Computed values

| Compound | Symmetry | System | Method | Calculated bandgap energy [eV] |
|---|---|---|---|---|
| TiPtS2Se2 | P-3m1, trigonal | -2.25% biaxial strain in the (11-20) plane | DFT (LDA) | 0.0 |